First-principles data

Calculations on the reaction AsHC(CH3)3* → AsH2* + CH2C(CH3)2(g) (β-hydride elimination; the group's β H atom goes to the As atom that bore the alkyl) at the two atoms of one dimer (Ge-AsHC(CH3)3 and Ge-H) on otherwise H-covered Si(001)-2×1, with its top layer of Ge (2.36 nm² cell) with transition-state theory on r²SCAN+rVV10 (remark: not checked against measurements; a lower path may exist; a structure isn't fully relaxed) yield a log10 of the rate constant of crossing the barrier in s⁻¹ (400 °C) of -1.7, a log10 of the rate constant of crossing the barrier in s⁻¹ (600 °C) of 2.0, a log10 of the rate constant of crossing the barrier in s⁻¹ (800 °C) of 4.3 and a log10 of the rate constant of crossing the barrier in s⁻¹ (1000 °C) of 5.8.
With transition-state theory on r²SCAN+rVV10, we obtain for the etch step *Al + *Cl → AlCl(g) (the Al is an adatom, and takes Cl from the terrace) on NiAl(110) with 1.1 Cl per nm² on its terrace (0.92 nm² surface cell) (remark: not checked against measurements; a higher saddle may lie on the way; the products lie above the transition state) a log10 of the rate constant of crossing the barrier in s⁻¹ (25 °C) of 10.6, a log10 of the rate constant of crossing the barrier in s⁻¹ (250 °C) of 11.5 and a log10 of the rate constant of crossing the barrier in s⁻¹ (600 °C) of 11.9.
With transition-state theory on HSE06-D3(BJ)//r²SCAN+rVV10, we obtain for the reaction Ge2H6(g) → GeH3* + GeH3* (dissociative adsorption; GeH3 goes to the Ga atom and GeH3 to the Si atom) at the two atoms of one dimer (bare Si and bare Ga) on otherwise H-terminated Si(001)-(2×1) (2.36 nm² surface cell) (remark: r2SCAN+rVV10 missed its lab check on barriers) a log10 of the rate constant of crossing the barrier in s⁻¹ (from the adsorbed state, 800 °C) of 9.7 and a log10 of the rate constant of crossing the barrier in s⁻¹ (from the adsorbed state, 1000 °C) of 10.3.
Calculations on the etch step *RuO2 + *Cl → RuO2Cl(g) (the Ru is an adatom, and takes Cl from the terrace) on Ru(0001) with 4.0 Cl/nm² on the terrace (1.01 nm² surface cell) with transition-state theory on rev-vdW-DF2//r²SCAN+rVV10 (remark: not checked against measurements; a higher saddle may lie on the way; the products lie above the transition state) yield a log10 of the rate constant of crossing the barrier in s⁻¹ (25 °C) of 2.2, a log10 of the rate constant of crossing the barrier in s⁻¹ (250 °C) of 6.8 and a log10 of the rate constant of crossing the barrier in s⁻¹ (600 °C) of 9.3.
With transition-state theory on HSE06-D3(BJ)//r²SCAN+rVV10, we obtain for the ligand transfer F* + NbCl5 → Cl* + NbFCl4, which hands Cl to a top Ga atom (originally bonded to 3 F and 2 O) on surface-fluorinated β-Ga2O3(010), 11.6 F nm⁻² (1.37 nm² surface cell) (remark: r2SCAN+rVV10 missed its lab check on barriers; a higher saddle may lie on the way; a lower path may exist; the products lie above the transition state; the surface is metastable, as it has a lower form) a log10 of the rate constant of crossing the barrier in s⁻¹ (from the adsorbed state, 150 °C) of 5.9, a log10 of the rate constant of crossing the barrier in s⁻¹ (from the adsorbed state, 250 °C) of 7.1 and a log10 of the rate constant of crossing the barrier in s⁻¹ (from the adsorbed state, 350 °C) of 8.0.
Calculations on the reaction H* + H* → H2(g) (recombinative desorption) at the two atoms of one dimer (In-H and P-H) on otherwise clean (2×4)-reconstructed (001) surface of InP with mixed dimers (2.77 nm² surface cell) with transition-state theory on HSE06-D3(BJ)//r²SCAN+rVV10 (remark: r2SCAN+rVV10 missed its lab check on barriers) yield a log10 of the rate constant of crossing the barrier in s⁻¹ (400 °C) of 3.1, a log10 of the rate constant of crossing the barrier in s⁻¹ (550 °C) of 4.9 and a log10 of the rate constant of crossing the barrier in s⁻¹ (700 °C) of 6.2.
With transition-state theory on r²SCAN+rVV10, we obtain for the etch step PF3(g) → F (on 1 Hf) + PF2 (on 1 O) (PF3 breaking its P-F bond) on a-HfO2 surface, no adsorbates (1.19 nm² surface cell) (remark: not checked against measurements; a lower path may exist; one patch of a glass that a learned potential made) a log10 of the rate constant of crossing the barrier in s⁻¹ (from the adsorbed state, 25 °C) of 10.5, a log10 of the rate constant of crossing the barrier in s⁻¹ (from the adsorbed state, 250 °C) of 11.3 and a log10 of the rate constant of crossing the barrier in s⁻¹ (from the adsorbed state, 600 °C) of 11.7.
With transition-state theory on rev-vdW-DF2//r²SCAN+rVV10, we obtain for the reaction Sn (second layer) + Si (top layer) → Sn (top layer) + Si (second layer) (direct exchange between the top two layers; the two bonded atoms swap places directly, with no adatom or vacancy to help) on hydrogen-passivated silicon (001) surface with 2×1 periodicity (2.36 nm² surface cell) (remark: not checked against measurements) a log10 of the rate constant of crossing the barrier in s⁻¹ (400 °C) of -6.3, a log10 of the rate constant of crossing the barrier in s⁻¹ (600 °C) of -1.7, a log10 of the rate constant of crossing the barrier in s⁻¹ (800 °C) of 1.3 and a log10 of the rate constant of crossing the barrier in s⁻¹ (1000 °C) of 3.3.
With transition-state theory on ωB97M-V//r²SCAN+rVV10, we obtain for the reaction N-HfCl3* + NH3 + NH3 → N-HfCl2(NH2)* + NH3·HCl (co-reactant's ligand exchange; following N-H* + HfCl4 → N-HfCl3* + HCl; the grafted Hf is bonded to one N and three NH2 of the surface) on β-Si3N4(0001), surface coverage 6.0 NH2 nm⁻² and 6.0 NH nm⁻² (1.50 nm² surface cell) (remark: r2SCAN+rVV10 missed its lab check on barriers; the products lie above the transition state) a log10 of the rate constant of crossing the barrier in s⁻¹ (from the adsorbed state, 100 °C) of 1.5, a log10 of the rate constant of crossing the barrier in s⁻¹ (from the adsorbed state, 200 °C) of 3.4, a log10 of the rate constant of crossing the barrier in s⁻¹ (from the adsorbed state, 300 °C) of 4.6 and a log10 of the rate constant of crossing the barrier in s⁻¹ (from the adsorbed state, 400 °C) of 5.4.
With transition-state theory on r²SCAN+rVV10, we obtain for the reaction H* + H* → H2(g) (recombinative desorption; both atoms leave one Ge atom) with both atoms from the first of two neighbouring top atoms that aren't dimerised (GeH-H and GeH-H) on biaxially strained H-covered Ge(001)-(2×1), ε = −3.0% (2.41 nm² surface cell) (remark: this method missed its lab check on barriers) a log10 of the rate constant of crossing the barrier in s⁻¹ (300 °C) of -0.2, a log10 of the rate constant of crossing the barrier in s⁻¹ (400 °C) of 1.8 and a log10 of the rate constant of crossing the barrier in s⁻¹ (500 °C) of 3.4.
With transition-state theory on HSE06-D3(BJ)//r²SCAN+rVV10, we obtain for the reaction GeCl2(g) + Cl* → GeCl3* (insertion in a surface bond) at a surface Si atom on Cl-terminated Si(111) (1.15 nm² supercell) (remark: not checked against measurements) a log10 of the rate constant of crossing the barrier in s⁻¹ (from the adsorbed state, 800 °C) of 4.1 and a log10 of the rate constant of crossing the barrier in s⁻¹ (from the adsorbed state, 1000 °C) of 5.2.
Calculations on the reaction O-SiMe3* + NH2 → O-SiMe2(CH2)* + NH3 (hydrogen abstraction by a radical; following O-H* + SiMe3(NMe2) → O-SiMe3* + HNMe2; the grafted Si is bonded to one O of the surface) on alpha-cristobalite SiO2 (101) surface, single silanol coverage 4.9 /nm² (1.63 nm² surface cell) with transition-state theory on ωB97M-V//r²SCAN+rVV10 with a CCSD(T) cluster correction (remark: not checked against measurements; depends on whether the radical takes a hydrogen bond) yield a log10 of the rate constant of crossing the barrier in s⁻¹ (from the adsorbed state, 300 °C) of 6.9 and a log10 of the rate constant of crossing the barrier in s⁻¹ (from the adsorbed state, 400 °C) of 7.8.
With transition-state theory on rev-vdW-DF2//r²SCAN+rVV10, we obtain for the reaction Me* + H* → CH4 (ligand's removal by adsorbed hydrogen; following CH4 → Me* + H*) on Mo(110) surface, no adsorbates or surface termination groups (1.12 nm² surface cell) (remark: not checked against measurements; a higher saddle may lie on the way) a log10 of the rate constant of crossing the barrier in s⁻¹ (100 °C) of -6.2, a log10 of the rate constant of crossing the barrier in s⁻¹ (200 °C) of -1.9, a log10 of the rate constant of crossing the barrier in s⁻¹ (300 °C) of 0.9 and a log10 of the rate constant of crossing the barrier in s⁻¹ (400 °C) of 2.8.
With transition-state theory on rev-vdW-DF2//r²SCAN+rVV10, we obtain for the reaction SiH3CH3(g) → SiH2CH3* + H* (dissociative adsorption) at the two atoms of one dimer (bare Si and bare Si) on clean Si(001)-(2×1) with one subsurface C atom just below the reaction site (2.36 nm² surface cell) (remark: r2SCAN+rVV10 missed its lab check on barriers) a log10 of the rate constant of crossing the barrier in s⁻¹ (from the adsorbed state, 800 °C) of 10.2 and a log10 of the rate constant of crossing the barrier in s⁻¹ (from the adsorbed state, 1000 °C) of 10.4.
With transition-state theory on RPBE//r²SCAN+rVV10, we obtain for the reaction C5H5* → C5H4* + H* (ligand's decomposition on a metal; following CpH → C5H5* + H) on Ir(111) surface, no adsorbates or surface termination groups (1.02 nm² surface cell) a log10 of the rate constant of crossing the barrier in s⁻¹ (100 °C) of -1.6, a log10 of the rate constant of crossing the barrier in s⁻¹ (200 °C) of 1.5, a log10 of the rate constant of crossing the barrier in s⁻¹ (300 °C) of 3.6 and a log10 of the rate constant of crossing the barrier in s⁻¹ (400 °C) of 5.1.
With transition-state theory on rev-vdW-DF2//r²SCAN+rVV10, we obtain for the reaction N-H* + N-AlCl2* → (N)2AlCl* + HCl (later ligand exchange; following N-H* + AlCl3 → N-AlCl2* + HCl; the grafted Al is bonded to one N and two NH2 of the surface) on AlN(10-10), with one NH2 on each top Al and one H on each top N (0.93 nm² cell) (remark: r2SCAN+rVV10 missed its lab check on barriers; may be largely strain; other bonds change too; the products lie above the transition state; the saddle may be that of another motion) a log10 of the rate constant of crossing the barrier in s⁻¹ (100 °C) of -10.5, a log10 of the rate constant of crossing the barrier in s⁻¹ (200 °C) of -5.5, a log10 of the rate constant of crossing the barrier in s⁻¹ (300 °C) of -2.2 and a log10 of the rate constant of crossing the barrier in s⁻¹ (400 °C) of 0.1.
With transition-state theory on rev-vdW-DF2//r²SCAN+rVV10, we obtain for the reaction S-H* + HfCl4 → S-HfCl3* + HCl (first ligand exchange) on zinc-blende ZnS(110), with one H2S for each top Zn, a third of them split into SH and H (1.22 nm² cell) (remark: r2SCAN+rVV10 missed its lab check on barriers; the products lie above the transition state) a log10 of the rate constant of crossing the barrier in s⁻¹ (from the adsorbed state, 300 °C) of 6.9 and a log10 of the rate constant of crossing the barrier in s⁻¹ (from the adsorbed state, 400 °C) of 7.8.
Calculations on the reaction H2O → OH* + H* (dissociative adsorption) on bare Rh(111) (0.99 nm² cell) with transition-state theory on r²SCAN+rVV10 (remark: this method missed its lab check on barriers; r2SCAN+rVV10's magnetism here may be an artefact) yield a log10 of the rate constant of crossing the barrier in s⁻¹ (from the adsorbed state, 300 °C) of 5.5 and a log10 of the rate constant of crossing the barrier in s⁻¹ (from the adsorbed state, 400 °C) of 6.5.
With transition-state theory on rev-vdW-DF2//r²SCAN+rVV10, we obtain for the etch step *NbO + *F → NbOF(g) (the Nb is an adatom, and takes F from the terrace) on Nb(110) with 7.3 F/nm² on the terrace (1.23 nm² surface cell) (remark: not checked against measurements; its electronic state is in doubt; the products lie above the transition state) a log10 of the rate constant of crossing the barrier in s⁻¹ (25 °C) of 7.4, a log10 of the rate constant of crossing the barrier in s⁻¹ (250 °C) of 9.8 and a log10 of the rate constant of crossing the barrier in s⁻¹ (600 °C) of 11.2.
Calculations on the reaction H* + H* → H2(g) (recombinative desorption) at two bonded surface atoms (Ga-H and N-H) on otherwise clean GaN(11-20) surface (1.14 nm² surface cell) with transition-state theory on r²SCAN+rVV10 (remark: this method missed its lab check on barriers) yield a log10 of the rate constant of crossing the barrier in s⁻¹ (700 °C) of 2.9, a log10 of the rate constant of crossing the barrier in s⁻¹ (900 °C) of 4.7 and a log10 of the rate constant of crossing the barrier in s⁻¹ (1100 °C) of 5.9.
Calculations on the reaction H* + H* → H2(g) (recombinative desorption) at neighbouring atoms of two dimers in one row (Si-H and Si-H) on otherwise clean Si(001)-2×1 with one Sb atom as the first atom's dimer partner (2.36 nm² surface cell) with transition-state theory on rev-vdW-DF2//r²SCAN+rVV10 (remark: r2SCAN+rVV10 missed its lab check on barriers; a bare dimer is flat rather than buckled in some state) yield a log10 of the rate constant of crossing the barrier in s⁻¹ (400 °C) of -0.8, a log10 of the rate constant of crossing the barrier in s⁻¹ (600 °C) of 2.6, a log10 of the rate constant of crossing the barrier in s⁻¹ (800 °C) of 4.8 and a log10 of the rate constant of crossing the barrier in s⁻¹ (1000 °C) of 6.3.
With transition-state theory on r²SCAN+rVV10, we obtain for the reaction GeH4(g) → GeH3* + H* (dissociative adsorption) at the two atoms of one dimer (bare Ge and bare Ge) on clean Si0.75Ge0.25(001)-(2×1) with ain-plane = a_Si (ε = −1.0%) (2.36 nm² surface cell) (remark: this method missed its lab check on barriers; one random arrangement of the alloy) a log10 of the rate constant of crossing the barrier in s⁻¹ (from the adsorbed state, 800 °C) of 9.6 and a log10 of the rate constant of crossing the barrier in s⁻¹ (from the adsorbed state, 1000 °C) of 10.0.
With transition-state theory on HSE06-D3(BJ)//r²SCAN+rVV10, we obtain for the ligand transfer F* + AlCl(CH3)2 → Cl* + AlF(CH3)2, which hands Cl to a top La atom (originally bonded to 9 F) on LaF3 (0001) surface (1.33 nm² surface cell) (remark: r2SCAN+rVV10 missed its lab check on barriers; a higher saddle may lie on the way; a lower path may exist; the products lie above the transition state; the saddle may be that of another motion) a log10 of the rate constant of crossing the barrier in s⁻¹ (from the adsorbed state, 150 °C) of 6.2, a log10 of the rate constant of crossing the barrier in s⁻¹ (from the adsorbed state, 250 °C) of 7.6 and a log10 of the rate constant of crossing the barrier in s⁻¹ (from the adsorbed state, 350 °C) of 8.5.
With transition-state theory on RPBE//r²SCAN+rVV10, we obtain for the reaction N-H* + TiCl4 → N-TiCl3* + HCl (first ligand exchange) on TiN(111), with a full layer of NH in the places of the next N (0.93 nm² cell) (remark: r2SCAN+rVV10 missed its lab check on barriers; a higher saddle may lie on the way; a lower path may exist) a log10 of the rate constant of crossing the barrier in s⁻¹ (from the adsorbed state, 400 °C) of -1.3.